Computed values

| Formula | Symmetry | System | Method | Remark | Result |
|---|---|---|---|---|---|
| amorphous In-Ga-O with In:Ga = 2:1 | - | In atom (neighbours O at 2.09, 2.10, 2.12, 2.17 and 2.25 Å; nearest metal Ga at 3.03 Å; 2.55 Å from the defect) at an O vacancy (charge +2; the missing O was bonded to 3 In; nearest metals In at 2.3 Å, In at 2.6 Å, Ga at 2.9 Å, In at 3.3 Å and Ga at 3.4 Å) | r²SCAN ΔSCF | not checked against measurements; a learned potential made the glass; without the cell's charged background, about 0.2 eV higher per unit of positive charge | In 3d core-level shift (CLS) from the mean In binding energy in the pristine film 0.23 eV |
| a-InGaZnO (In:Ga:Zn = 3:1:1) | - | In atom (with a share of the trapped electrons; neighbours O at 2.09, 2.15 and 2.17 Å; nearest metal Zn at 2.60 Å; 4.52 Å from the defect) at interstitial H (charge -1; as a hydroxyl; nearest metals Zn at 2.4 Å, In at 2.6 Å, Ga at 2.6 Å, In at 2.7 Å and In at 2.9 Å) | r²SCAN ΔSCF | not checked against measurements; a learned potential made the glass; metals trap two of the electrons, and in HSE06 such forms are almost never as stable as charge +1; includes a lasting rearrangement of the glass; without the cell's charged background, about 0.2 eV higher per unit of positive charge | In 3d core-level shift (CLS) from the mean In binding energy in the pristine film -0.28 eV |
| amorphous In-Ga-O with In:Ga = 1:2 | - | In atom (neighbours O at 2.06, 2.12, 2.14, 2.21 and 2.29 Å; nearest metal In at 3.12 Å; 2.2 Å from the defect) at an O vacancy (charge +2; the missing O was bonded to 2 In and 1 Ga; nearest metals In at 2.2 Å, In at 2.3 Å, Ga at 2.8 Å, Ga at 3.3 Å and Ga at 3.5 Å) | LAK ΔSCF on r²SCAN geometries | not checked against measurements; a learned potential made the glass; includes a lasting rearrangement of the glass; without the cell's charged background, about 0.2 eV higher per unit of positive charge | In 3d core-level shift (CLS) from the mean In binding energy in the pristine film 0.59 eV |
| InGaZnO4 quenched into the amorphous state at 270 K ps⁻¹ | - | In atom (with a share of the trapped electrons; neighbours O at 2.09, 2.16, 2.23 and 2.49 Å; nearest metal In at 2.75 Å; 3.03 Å from the defect) at interstitial H (charge -1; as a hydroxyl; nearest metals Zn at 2.3 Å, Zn at 2.4 Å, In at 3.0 Å, Ga at 3.0 Å and In at 3.0 Å) | HSE06 ΔSCF on r²SCAN geometries | not checked against measurements; a learned potential made the glass; metals trap two of the electrons, and in HSE06 such forms are almost never as stable as charge +1; without the cell's charged background, about 0.2 eV higher per unit of positive charge | In 3d core-level shift (CLS) from the mean In binding energy in the pristine film 0.00 eV |
| amorphous SiO2 on amorphous InGaZnO4 | - | In atom (bonded to 3 O at 2.03 to 2.18 Å and 1 In at 2.75 Å; 2.9 Å from the defect's centre; 1.1 Å into the amorphous InGaZnO4 from the interface) at an O vacancy with added H (charge +1; 1.3 Å into the amorphous SiO2 from the interface) in a stack | HSE06 ΔSCF | atoms' shifts narrowly missed their lab check; one small model of the interface; includes a wider rearrangement of the stack; atoms move off their sites; the passivant doesn't stay bonded at the defect; a lower structure may be missing | In 3d XPS peak shift toward higher binding energy from the average position inside the amorphous InGaZnO4 before the defect is introduced 0.74 eV |
| amorphous In-Zn oxide (In:Zn = 5:1) | - | In atom (neighbours O at 2.04, 2.11, 2.23 and 2.25 Å; H at 1.89 Å; nearest metal In at 3.08 Å; 1.89 Å from the defect) at interstitial H (charge -1; as H on metal; nearest metals In at 1.9 Å, In at 2.0 Å, In at 2.9 Å, Zn at 3.1 Å and Zn at 3.4 Å) | LAK ΔSCF on r²SCAN geometries | not checked against measurements; a learned potential made the glass; usually not the lowest form at this charge; without the cell's charged background, about 0.2 eV higher per unit of positive charge | In 3d core-level shift (CLS) from the mean In binding energy in the pristine film 0.11 eV |
| a-HfO2-coated a-InGa3Zn2O8 | - | In atom (bonded to 4 O at 2.05 to 2.07 Å; 3.0 Å from the defect's centre; 5.4 Å into the amorphous InGa3Zn2O8 from the other interface) at an O vacancy with added 2 H (charge +4; 6.2 Å into the amorphous InGa3Zn2O8 from the interface) in a stack | HSE06 ΔSCF | atoms' shifts narrowly missed their lab check; one small model of the interface; includes a wider rearrangement of the stack; atoms move off their sites; the passivant doesn't stay bonded at the defect | In 3d BE shift vs. the same atom without the defect 0.83 eV |
| amorphous In-Ga-Zn oxide (In:Ga:Zn = 1:3:6) | - | In atom (with a share of the trapped electrons; neighbours O at 2.16, 2.19, 2.24 and 2.27 Å; nearest metal In at 2.84 Å; 2.75 Å from the defect) at interstitial H (charge -1; as a hydroxyl; nearest metals Zn at 2.5 Å, Zn at 2.6 Å, In at 2.7 Å, In at 2.8 Å and In at 3.1 Å) | r²SCAN ΔSCF | not checked against measurements; a learned potential made the glass; metals trap two of the electrons, and in HSE06 such forms are almost never as stable as charge +1; without the cell's charged background, about 0.2 eV higher per unit of positive charge | In 3d core-level shift (CLS) from the mean In binding energy in the pristine film -0.13 eV |
| a-InGaZnO (In:Ga:Zn = 2:3:1) | - | In atom (with a share of the trapped electrons; neighbours O at 2.05, 2.16, 2.27 and 2.29 Å; nearest metal Ga at 2.57 Å; 3.15 Å from the defect) at interstitial H (charge -1; as a hydroxyl; nearest metals Ga at 2.3 Å, Zn at 2.5 Å, Zn at 2.8 Å, Ga at 2.9 Å and In at 2.9 Å) | LAK ΔSCF on r²SCAN geometries | not checked against measurements; a learned potential made the glass; it may ionize in a larger cell; metals trap two of the electrons, and in HSE06 such forms are almost never as stable as charge +1; without the cell's charged background, about 0.2 eV higher per unit of positive charge | In 3d core-level shift (CLS) from the mean In binding energy in the pristine film -0.97 eV |
| a-InGaZnO (In:Ga:Zn = 10:1:1) | - | metal with a share of the trapped electrons at an O vacancy (charge 0) | LAK ΔSCF on r²SCAN geometries | not checked against measurements; a learned potential made the glass; some sites may ionize in a larger cell; some sites include a lasting rearrangement of the glass | In 3d BE shift vs. the defect-free film's In mean (average of the 11 sites with 5 O as bonded neighbors) -0.28 eV |
| amorphous In-Ga oxide (In:Ga = 1:1) | - | In atom (with a share of the trapped electrons; neighbours O at 2.08, 2.16, 2.18 and 2.40 Å; nearest metal Ga at 2.95 Å; 1.98 Å from the defect) at an O vacancy (charge 0; the missing O was bonded to 2 In and 1 Ga; nearest metals Ga at 1.6 Å, In at 2.0 Å, In at 2.3 Å, In at 3.6 Å and In at 3.7 Å) | LAK ΔSCF on r²SCAN geometries | not checked against measurements; a learned potential made the glass | In 3d core-level shift (CLS) from the mean In binding energy in the pristine film 0.14 eV |
| β-gallium oxide | C2/m | indium–hydrogen defect pair (In_{Ga}–H_{i}), charge +1, on the Ga site with 6 O at 1.94 to 2.07 Å, atom: In with 6 O at 2.06 to 2.26 Å, part of the defect | r²SCAN ΔSCF | such values missed their lab check, which had only other elements | In 3d core-level shift with respect to In_Ga in the 0 charge state 0.72 eV; initial-state contribution to the In 3d core-level shift relative to substitutional In on the Ga site in charge state 0 0.72 eV; final-state relaxation contribution to the In 3d BE shift (reference: In on the Ga sublattice at charge 0) 0.00 eV |
| a-InGaZnO (In:Ga:Zn = 2:1:1) | - | In atom (with a share of the trapped electrons; neighbours O at 2.12, 2.15, 2.18 and 2.29 Å; nearest metal Ga at 2.66 Å; 1.68 Å from the defect) at an O vacancy with one H 3.4 Å away (charge -1; as H on metal; the missing O was bonded to 3 In and 1 Zn; the metals nearest to the vacant site are Ga at 1.6 Å, In at 1.7 Å, In at 2.4 Å, Zn at 3.0 Å and In at 3.6 Å) | LAK ΔSCF on r²SCAN geometries | not checked against measurements; a learned potential made the glass; metals trap two of the electrons, and in HSE06 such forms are almost never as stable as charge +1; without the cell's charged background, about 0.2 eV higher per unit of positive charge | In 3d core-level shift (CLS) from the mean In binding energy in the pristine film -0.51 eV |
| amorphous In-Zn-O with In:Zn = 2:1 | - | In atom (with a share of the trapped electrons; neighbours O at 2.08, 2.15, 2.19 and 2.35 Å; nearest metal In at 2.93 Å; 2.26 Å from the defect) at interstitial H (charge -1; as a hydroxyl; nearest metals Zn at 2.2 Å, In at 2.3 Å, In at 2.4 Å, In at 2.6 Å and Zn at 2.7 Å) | r²SCAN ΔSCF | not checked against measurements; a learned potential made the glass; it may ionize in a larger cell; metals trap two of the electrons, and in HSE06 such forms are almost never as stable as charge +1; includes a lasting rearrangement of the glass; without the cell's charged background, about 0.2 eV higher per unit of positive charge | In 3d core-level shift (CLS) from the mean In binding energy in the pristine film -0.64 eV |
| a-InGaZnO (In:Ga:Zn = 5:1:6) | - | In atom (neighbours O at 2.04, 2.09, 2.14, 2.16 and 2.29 Å; nearest metal In at 3.07 Å; 2.15 Å from the defect) at an O vacancy (charge +2; the missing O was bonded to 3 In; nearest metals In at 2.1 Å, In at 2.3 Å, In at 2.4 Å, In at 3.0 Å and In at 3.2 Å) | r²SCAN ΔSCF | not checked against measurements; a learned potential made the glass; without the cell's charged background, about 0.2 eV higher per unit of positive charge | In 3d core-level shift (CLS) from the mean In binding energy in the pristine film 0.18 eV |
| zinc-blende indium phosphide | - | nitrogen–vacancy defect pair (N_{P}–V_{P}), charge +3, atom: In with 1 N at 2.16 Å, 2 P at 2.53 Å and 1 In at 3.40 Å, 2.2 Å from the defect | PBEsol ΔSCF on r²SCAN geometries | such values missed their lab check, which had only other elements; one k-point can split like atoms by about 0.3 eV; less sure, as charge may have moved towards the hole | ΔBE(In 3d) vs. defect-free bulk 1.28 eV |
| amorphous Al2O3 on amorphous InGaZnO4 | - | In atom (bonded to 5 O at 2.08 to 2.44 Å; 2.4 Å from the defect's centre; 6.0 Å into the amorphous InGaZnO4 from the other interface) at an O vacancy with added F (charge +1; 6.0 Å into the amorphous InGaZnO4 from the interface) in a stack | PBEsol ΔSCF on HSE06 geometries | atoms' shifts narrowly missed their lab check; one small model of the interface; includes a wider rearrangement of the stack | In 3d XPS peak shift toward higher binding energy from the average position inside the amorphous InGaZnO4 before the defect is introduced 0.24 eV; indium 3d chemical shift excluding final-state screening, referred to the average photoemission line inside the amorphous InGaZnO4 film without the defect 0.24 eV; final-state relaxation component of the indium 3d photoemission shift from the average line inside the amorphous InGaZnO4 before the defect is introduced 0.00 eV |
| a-InGaZnO (In:Ga:Zn = 4:2:3) | - | In atom (with a share of the trapped electrons; neighbours O at 2.18, 2.19, 2.20 and 2.30 Å; nearest metal In at 3.03 Å; 1.41 Å from the defect) at an O vacancy with one H 3.4 Å away (charge -1; as H on metal; the missing O was bonded to 1 In, 1 Ga and 2 Zn; the metals nearest to the vacant site are In at 1.4 Å, In at 2.1 Å, In at 2.1 Å, Zn at 3.0 Å and Ga at 3.4 Å) | LAK ΔSCF on r²SCAN geometries | not checked against measurements; a learned potential made the glass; metals trap two of the electrons, and in HSE06 such forms are almost never as stable as charge +1; without the cell's charged background, about 0.2 eV higher per unit of positive charge | In 3d core-level shift (CLS) from the mean In binding energy in the pristine film -0.41 eV |
| amorphous HfO2 on amorphous In2O3 | - | In atom (bonded to 6 O at 2.12 to 2.23 Å; 3.8 Å from the defect's centre; 2.1 Å into the amorphous In2O3 from the interface) at an In vacancy with added 3 H (charge 0; 3.4 Å into the amorphous In2O3 from the interface) in a stack | HSE06 ΔSCF | atoms' shifts narrowly missed their lab check; one small model of the interface; includes a wider rearrangement of the stack | In 3d XPS peak shift toward higher binding energy from the average position inside the amorphous In2O3 before the defect is introduced -0.27 eV |
| a-In2O3 | - | In atom (neighbours O at 2.04, 2.07, 2.19, 2.19 and 2.30 Å; nearest metal In at 3.01 Å; 3.29 Å from the defect) at an O vacancy (charge +2; the missing O was bonded to 3 In; nearest metals In at 2.3 Å, In at 2.4 Å, In at 3.3 Å, In at 3.4 Å and In at 4.0 Å) | HSE06 ΔSCF on r²SCAN geometries | not checked against measurements; a learned potential made the glass; includes a lasting rearrangement of the glass; without the cell's charged background, about 0.2 eV higher per unit of positive charge | In 3d core-level shift (CLS) from the mean In binding energy in the pristine film 0.27 eV |
| amorphous In-Zn-O with In:Zn = 1:1 | - | In atom (neighbours O at 2.10, 2.15, 2.18, 2.24 and 2.62 Å; H at 1.82 Å; nearest metal In at 3.26 Å; 1.82 Å from the defect) at an O vacancy holding one H (charge -1; as H on metal; the missing O was bonded to 1 In and 3 Zn; nearest metals Zn at 2.2 Å, Zn at 2.2 Å, Zn at 2.2 Å, In at 2.3 Å and Zn at 2.7 Å) | LAK ΔSCF on r²SCAN geometries | not checked against measurements; a learned potential made the glass; it may ionize in a larger cell; metals trap two of the electrons, and in HSE06 such forms are almost never as stable as charge +1; without the cell's charged background, about 0.2 eV higher per unit of positive charge | In 3d core-level shift (CLS) from the mean In binding energy in the pristine film -0.04 eV |
| amorphous In-Ga-Zn oxide (In:Ga:Zn = 4:1:1) | - | In atom (neighbours O at 2.13, 2.13, 2.18, 2.21 and 2.23 Å; H at 1.86 Å; nearest metal Ga at 3.13 Å; 1.86 Å from the defect) at an O vacancy with one H 4.1 Å away (charge -1; as H on metal; the missing O was bonded to 3 In and 1 Ga; the metals nearest to the vacant site are In at 1.6 Å, In at 1.7 Å, In at 2.5 Å, In at 3.3 Å and In at 3.4 Å) | r²SCAN ΔSCF | not checked against measurements; a learned potential made the glass; it may ionize in a larger cell; metals trap two of the electrons, and in HSE06 such forms are almost never as stable as charge +1; without the cell's charged background, about 0.2 eV higher per unit of positive charge | In 3d core-level shift (CLS) from the mean In binding energy in the pristine film -0.24 eV |
| a-InGaZnO (In:Ga:Zn = 5:1:3) | - | nearest metal to an H on metal at an O vacancy holding one H (charge +1) | HSE06 ΔSCF on r²SCAN geometries | not checked against measurements; a learned potential made the glass; without the cell's charged background, about 0.2 eV higher per unit of positive charge; some sites aren't minima in HSE06; some sites include a lasting rearrangement of the glass | In 3d core-level shift (CLS) averaged over 7 In sites and referenced to the mean In binding energy in the defect-free film 0.26 eV; lowest In 3d binding energy shift among 7 In sites with respect to the In average in the defect-free film -0.08 eV; In 3d core-level binding energy shift relative to the In average in the defect-free film (maximum over 7 sites where the atom is In) 0.86 eV; mean In 3d binding-energy shift of the 4 sites coordinated by 5 O and 1 H, referenced to the mean for In in the defect-free film 0.16 eV |
| amorphous In-Zn-O with In:Zn = 1:3 | - | In atom (neighbours O at 2.11, 2.12, 2.13, 2.17 and 2.23 Å; nearest metal In at 3.15 Å; 3.25 Å from the defect) at interstitial H (charge +1; as a hydroxyl; nearest metals Zn at 2.3 Å, Zn at 2.4 Å, In at 2.7 Å, Zn at 2.9 Å and Zn at 3.2 Å) | HSE06 ΔSCF on r²SCAN geometries | not checked against measurements; a learned potential made the glass; includes a lasting rearrangement of the glass; without the cell's charged background, about 0.2 eV higher per unit of positive charge | In 3d core-level shift (CLS) from the mean In binding energy in the pristine film 0.03 eV |
| CuAu-I ordered In0.5Ga0.5As | P-4m2 | tellurium–vacancy defect pair (Te_{As}–V_{As}), In and Ga in alternate (001) planes (the real alloy is mostly random), charge +2, atom: In with 2 As at 2.70 to 2.76 Å, 1 Te at 2.93 Å and 1 In at 3.05 Å, 1.9 Å from the defect | HSE06 ΔSCF on r²SCAN geometries | such values missed their lab check, which had only other elements; one k-point can split like atoms by about 0.3 eV | ΔBE(In 3d) vs. defect-free bulk 0.59 eV |